regular Ga–O bond near the a-SiO2/β-Ga2O3(-201) interface, 0.0 Å into the β-Ga2O3 from interface 1, total charge 0, reaction: Ga-O + HCl → Ga-Cl + H-O by HISS + transition-state theory with a kT/h prefactor (remark: one path at one site in one model; the bonds that change differ from those named; not checked against measurements) → common logarithm of the forward rate coefficient in s⁻¹, with zero-point correction, at 125 °C -4.8, common logarithm of the forward rate coefficient in s⁻¹, with zero-point correction, at 400 °C 2.7, log10 of the backward rate constant in s⁻¹, including ZPE correction, at 125 °C -6.8, log10 of the backward rate constant in s⁻¹, including ZPE correction, at 400 °C 1.5
V_O near the SiO2/4H-SiC(11-20) interface, 3.2 Å into the amorphous SiO2 from interface 1, total charge 0, reaction: Si-Si + H2 → Si-H + H-Si by r²SCAN+rVV10 + transition-state theory with a kT/h prefactor (remark: one path at one site in one model; may include a change elsewhere in the stack; not checked against measurements) → common logarithm of the forward rate coefficient in s⁻¹, with zero-point correction, at 125 °C -21.0, common logarithm of the forward rate coefficient in s⁻¹, with zero-point correction, at 400 °C -6.9, log10 of the backward rate constant in s⁻¹, including ZPE correction, at 125 °C -19.8, log10 of the backward rate constant in s⁻¹, including ZPE correction, at 400 °C -6.2
near-interface Hf-O bond (regular, non-defective) in the HfO2/Si(001) stack, 1.7 Å into the amorphous HfO2 from interface 1, the upper (001) face of Si against HfO2, total charge 0, reaction: among the atoms of Hf-O + H2O, a step that breaks Si-O, Hf-O and O-H and forms Si-O, Si-O and O-H by HSE06 + transition-state theory with a kT/h prefactor (remark: one path at one site in one model; a more direct path may be much lower; more than one step, with one saddle converged; not checked against measurements) → common logarithm of the forward rate coefficient in s⁻¹, with zero-point correction, at 125 °C -5.8, common logarithm of the forward rate coefficient in s⁻¹, with zero-point correction, at 400 °C 2.1
a Si dangling bond (backed by one Ge, one O and one Si) near the interface of SiO2 on Si0.5Ge0.5(001) strained to Si, 0.7 Å into the Si0.5Ge0.5 from interface 2, total charge 0, reaction: Si-H + HF → Si-F + H2 by r²SCAN+rVV10 + transition-state theory with a kT/h prefactor (remark: one path at one site in one model; not checked against measurements) → common logarithm of the forward rate coefficient in s⁻¹, with zero-point correction, at 125 °C -0.7, common logarithm of the forward rate coefficient in s⁻¹, with zero-point correction, at 400 °C 5.1
vacant O site near the interface of orthorhombic-phase HfO2(100) on amorphous SiO2, 5.0 Å into the amorphous SiO2 from interface 1, total charge 0, reaction: Si-Si + H2 → Si-H + H-Si by RPBE + transition-state theory with a kT/h prefactor (remark: one path at one site in one model; may include a change elsewhere in the stack; not checked against measurements) → common logarithm of the forward rate coefficient in s⁻¹, with zero-point correction, at 125 °C -15.0, common logarithm of the forward rate coefficient in s⁻¹, with zero-point correction, at 400 °C -3.4, log10 of the backward rate constant in s⁻¹, including ZPE correction, at 125 °C -20.9, log10 of the backward rate constant in s⁻¹, including ZPE correction, at 400 °C -6.8
regular Si-N bond near the interface of nitrided SiO2 on Si(001), 0.0 Å into the amorphous SiO2 from interface 2, total charge 0, reaction: Si-N + H2 → Si-H + H-N by RPBE + transition-state theory with a kT/h prefactor (remark: one path at one site in one model; not checked against measurements) → common logarithm of the forward rate coefficient in s⁻¹, with zero-point correction, at 125 °C -6.4, common logarithm of the forward rate coefficient in s⁻¹, with zero-point correction, at 400 °C 1.7, log10 of the backward rate constant in s⁻¹, including ZPE correction, at 125 °C 1.8, log10 of the backward rate constant in s⁻¹, including ZPE correction, at 400 °C 6.6
oxygen vacancy near the Al2SiO5/GaN(0001) interface, 2.4 Å into the amorphous Al2SiO5 from interface 1, the Ga face, (0001), of GaN against Al2SiO5, total charge 0, reaction: Si-Si + H2 → Si-H + H-Si by r²SCAN+rVV10 + transition-state theory with a kT/h prefactor (remark: one path at one site in one model; the reactants have a lower arrangement; not checked against measurements) → common logarithm of the forward rate coefficient in s⁻¹, with zero-point correction, at 125 °C 7.9, common logarithm of the forward rate coefficient in s⁻¹, with zero-point correction, at 400 °C 10.2
interfacial O vacancy in the GeO2/Ge(001) model 2, 1.5 Å into the Ge from interface 1, total charge 0, reaction: Ge-Ge + H2 → Ge-H + H-Ge by r²SCAN+rVV10 + transition-state theory with a kT/h prefactor (remark: one path at one site in one model; not checked against measurements) → common logarithm of the forward rate coefficient in s⁻¹, with zero-point correction, at 125 °C -18.1, common logarithm of the forward rate coefficient in s⁻¹, with zero-point correction, at 400 °C -5.2